When tetragonal Tl₅Bi₃ (space group I4/mcm, #140) (+1.5% uniaxial strain along [100]) is calculated with DFT (LDA), the density of states within about 0.4 eV of the Fermi level is 0.521 states/eV per atom, the energy relative to the unstrained cell is 0.462 meV/atom and the uniaxial stress, positive in tension is 0.285 GPa.
We ran DFT-PBE on orthorhombic Al₃PNSb (space group Imm2, #44) and found that its density of states within about 0.2 eV of the Fermi level is 0.211 states/eV per atom.
We ran DFT (LDA) on monoclinic ordered Ge₀.₂₅Si₀.₇₅O₂ (space group C2/m, #12) (+2% uniaxial strain along [001]) and found that its calculated band gap is 4.08 eV.
We ran mBJ on hexagonal ordered Ge₁.₅Si₁.₅N₄ (space group P6̄, #174) (-2.25% biaxial strain in the (0001) plane) and found that its calculated smallest direct gap is 4.808 eV.
We ran DFT (LDA) on hexagonal Ti₂MoAlC₂ (space group P6₃mc, #186) (-3% biaxial strain in the (11-20) plane) and found that its density of states within about 0.4 eV of the Fermi level is 0.339 states/eV per atom.
We ran EAM (force field) on trigonal WCoCu (space group P3₁12, #151) and found that its elastic constant C44 is 47.98 GPa, its Poisson's ratio (Hill average) is 0.358, its longitudinal speed of sound in a polycrystal is 5.024 km/s, its transverse speed of sound in a polycrystal is 2.363 km/s and its elastic Debye temperature is 335.9 K.
When Al3GaP4 (space group Cm) (+3.6% uniaxial strain along [010]) is calculated with DFT-PBEsol, the volume is 20.7 Å³ per atom.
When monoclinic ordered Hf₀.₅Zr₀.₅NbO₄ (space group Cm, #8) is calculated with DFT-r2SCAN (remark: doubtful), the density of states within about 0.4 eV of the Fermi level is 0.510 states/eV per atom.
When a 2D sheet of BiSb₃Te₆ is calculated with DFT-PBEsol (remark: doubtful), the hole mass (harmonic mean over directions) is 0.611 m_e.
When trigonal YLuAl₂O₆ (space group P3̄m1, #164) (at 5 GPa) is calculated with DFT-PBE, the volume is 11.5 Å³ per atom.
We ran DFT-r2SCAN on trigonal MgCd₂CoO₄ (space group P3m1, #156) (remark: not the ground state) and found that its largest spin moment on one atom is 2.447 μB.
When orthorhombic TiTa (space group Cmmm, #65) is calculated with DFT-PBE (remark: doubtful: it includes the strain energy of another functional's geometry), the energy of formation is 0.08 eV per atom.
When SnSiO4 (space group Cmmm) is calculated with DFT-PBEsol (remark: without LO-TO splitting), the top optical phonon is 826 cm⁻¹.
We ran DFT-r2SCAN on Si3GeSn2 (space group Imm2) (+1% biaxial strain in the (001) plane) and found that its energy relative to the unstrained cell is 1.832 meV/atom and its mean in-plane stress, positive in tension is 1.215 GPa.
When Fe3Co2O5 (space group R-3m) (-1.5% uniaxial strain along [0001]) is calculated with PET-OMat-S (machine-learned potential) (remark: doubtful: it relaxed to a cell whose proportions differ from the given one's by over 8%), the volume is 10.3 Å³ per atom.
We ran DFT-PBE on monoclinic SnSi₅Ge₆ (space group Cm, #8) and found that its energy of formation is 0.05 eV per atom.